SrTiO₃ (perovskite), (111) layer biaxially strained by -2%, P1̄ space group, pseudocubic axes a, b, c sorted from shortest to longest / GGA-PBEsol (remark: the same calculation in r2SCAN+rVV10 missed its lab check; r2SCAN+rVV10 missed a lab check of how strain shifts anatase's soft mode; omits the quantum motion that keeps real SrTiO3 non-polar) / soft-mode wavenumber along a 52 cm-1 / ω_soft (E ∥ b) 52 cm-1 / polar soft-mode frequency ω_SM along c 52 cm-1 / soft-mode fraction of the ionic dielectric constant along a 0.77 / b-axis soft-mode contribution normalized to the b-axis ionic dielectric constant 0.67 / relative contribution of the soft mode to the lattice dielectric constant along c 0.17
perovskite BaTiO3, (001) film at +3% biaxial strain, space group Amm2, pseudocubic axes a ≤ b / GGA-PBEsol (remark: the same calculation in r2SCAN+rVV10 missed its lab check; the cell is polar, so this may be a frozen ferroelectric's response; r2SCAN+rVV10 missed a lab check of how strain shifts anatase's soft mode) / soft-mode wavenumber along a 143 cm-1 / ω_soft (E ∥ b) 143 cm-1 / polar soft-mode frequency ω_SM along c 158 cm-1 / soft-mode fraction of the ionic dielectric constant along a 0.28 / b-axis soft-mode contribution normalized to the b-axis ionic dielectric constant 0.28 / relative contribution of the soft mode to the lattice dielectric constant along c 0.14
perovskite SrTiO3 with 1 Bi for Sr and 1 Na for Sr in 4 formula units, lowest arrangement found, stress-free, space group Pm, pseudocubic axes a ≤ b ≤ c / r2SCAN+rVV10 (remark: this method missed its lab check; the cell is polar, so this may be a frozen ferroelectric's response; omits the quantum motion that keeps real SrTiO3 non-polar) / soft-mode wavenumber along a 80 cm-1 / ω_soft (E ∥ b) 112 cm-1 / polar soft-mode frequency ω_SM along c 49 cm-1 / soft-mode fraction of the ionic dielectric constant along a 0.22 / b-axis soft-mode contribution normalized to the b-axis ionic dielectric constant 0.14 / relative contribution of the soft mode to the lattice dielectric constant along c 0.14
anatase TiO2 with 2 Ga for Ti and 1 O vacancy in 16 formula units, lowest arrangement found, stress-free, space group P2/m, the ideal anatase cell's axes a ≤ b / DFT-LDA (remark: the same calculation in r2SCAN+rVV10 missed its lab check; its symmetry isn't settled) / soft-mode wavenumber along a 266 cm-1 / ω_soft (E ∥ b) 241 cm-1 / polar soft-mode frequency ω_SM along c 340 cm-1 / soft-mode fraction of the ionic dielectric constant along a 0.41 / b-axis soft-mode contribution normalized to the b-axis ionic dielectric constant 0.27 / relative contribution of the soft mode to the lattice dielectric constant along c 0.44
Ruddlesden–Popper (RP) compound Ba₃Hf₂O₇, I4/mmm, zero stress, ideal RP cell axes, a ≤ b / DFT-LDA (remark: the same calculation in r2SCAN+rVV10 missed its lab check) / soft-mode wavenumber along a 104 cm-1 / ω_soft (E ∥ b) 104 cm-1 / polar soft-mode frequency ω_SM along c 127 cm-1 / soft-mode fraction of the ionic dielectric constant along a 0.26 / b-axis soft-mode contribution normalized to the b-axis ionic dielectric constant 0.26 / relative contribution of the soft mode to the lattice dielectric constant along c 0.23
Ba-deficient perovskite BaTiO₃ with 1 Ba-site vacancy and 2 Ba-site La per 8 f.u., stress-free monoclinic Cm phase, most stable ordering found, pseudocubic frame with a ≤ b ≤ c / DFT-LDA (remark: the same calculation in r2SCAN+rVV10 missed its lab check; functionals disagree on how polar it is; the cell is polar, so this may be a frozen ferroelectric's response) / soft-mode wavenumber along a 41 cm-1 / ω_soft (E ∥ b) 41 cm-1 / polar soft-mode frequency ω_SM along c 41 cm-1 / soft-mode fraction of the ionic dielectric constant along a 0.30 / b-axis soft-mode contribution normalized to the b-axis ionic dielectric constant 0.46 / relative contribution of the soft mode to the lattice dielectric constant along c 0.46
anatase TiO₂ supercell of 8 formula units with 4 Ti replaced by Al and 2 O vacancies, lowest-energy config. found, stress σ = 0, s.g. P1, ideal anatase axes a ≤ b / DFT-LDA (remark: the same calculation in r2SCAN+rVV10 missed its lab check; the anatase cell is probably only metastable; the anatase cell is partly reconstructed) / soft-mode wavenumber along a 73 cm-1 / ω_soft (E ∥ b) 73 cm-1 / polar soft-mode frequency ω_SM along c 308 cm-1 / soft-mode fraction of the ionic dielectric constant along a 0.12 / b-axis soft-mode contribution normalized to the b-axis ionic dielectric constant 0.13 / relative contribution of the soft mode to the lattice dielectric constant along c 0.16
GdAlO₃ (perovskite), space group Pnma, zero stress, pseudocubic axes with a ≤ b ≤ c / r2SCAN+rVV10 (remark: this method missed its lab check) / soft-mode wavenumber along a 211 cm-1 / ω_soft (E ∥ b) 214 cm-1 / polar soft-mode frequency ω_SM along c 214 cm-1 / soft-mode fraction of the ionic dielectric constant along a 0.65 / b-axis soft-mode contribution normalized to the b-axis ionic dielectric constant 0.31 / relative contribution of the soft mode to the lattice dielectric constant along c 0.31
rock-salt MgO, (111) film at 0% biaxial strain, space group Fm-3m, pseudocubic axes a ≤ b ≤ c / DFT-LDA (remark: the same calculation in r2SCAN+rVV10 missed its lab check; r2SCAN+rVV10 missed a lab check of how strain shifts anatase's soft mode) / soft-mode wavenumber along a 414 cm-1 / ω_soft (E ∥ b) 414 cm-1 / polar soft-mode frequency ω_SM along c 414 cm-1 / soft-mode fraction of the ionic dielectric constant along a 0.33 / b-axis soft-mode contribution normalized to the b-axis ionic dielectric constant 0.33 / relative contribution of the soft mode to the lattice dielectric constant along c 0.33
(Mg, W) co-doped rutile TiO₂ with 1 Mg and 1 W on Ti sites in 8 formula units, most stable configuration found, cell and ions fully relaxed, P1 symmetry, ideal rutile axes (a ≤ b) / DFT-LDA (remark: the same calculation in r2SCAN+rVV10 missed its lab check; the cell is polar, so this may be a frozen ferroelectric's response; undoped rutile TiO2 comes out much too soft) / soft-mode wavenumber along a 17 cm-1 / ω_soft (E ∥ b) 17 cm-1 / polar soft-mode frequency ω_SM along c 120 cm-1 / soft-mode fraction of the ionic dielectric constant along a 0.62 / b-axis soft-mode contribution normalized to the b-axis ionic dielectric constant 0.69 / relative contribution of the soft mode to the lattice dielectric constant along c 0.16
TiO₂ in its rutile form, film orientation: (101), in-plane lattice: clamped to RuO₂, space group: P21/c, axes: ideal rutile cell / DFT-LDA (remark: the same calculation in r2SCAN+rVV10 missed its lab check; r2SCAN+rVV10 missed a lab check of how strain shifts anatase's soft mode; undoped rutile TiO2 comes out much too soft) / soft-mode wavenumber along a 128 cm-1 / ω_soft (E ∥ b) 161 cm-1 / polar soft-mode frequency ω_SM along c 128 cm-1 / soft-mode fraction of the ionic dielectric constant along a 0.82 / b-axis soft-mode contribution normalized to the b-axis ionic dielectric constant 0.92 / relative contribution of the soft mode to the lattice dielectric constant along c 0.30
rutile TiO2 with 1 La for Ti and 1 P for Ti in 8 formula units, lowest arrangement found, stress-free, space group P1, the ideal rutile cell's axes a ≤ b / r2SCAN+rVV10 (remark: this method missed its lab check; the rutile cell is partly reconstructed; undoped rutile TiO2 comes out much too soft) / soft-mode wavenumber along a 82 cm-1 / ω_soft (E ∥ b) 230 cm-1 / polar soft-mode frequency ω_SM along c 200 cm-1 / soft-mode fraction of the ionic dielectric constant along a 0.20 / b-axis soft-mode contribution normalized to the b-axis ionic dielectric constant 0.15 / relative contribution of the soft mode to the lattice dielectric constant along c 0.18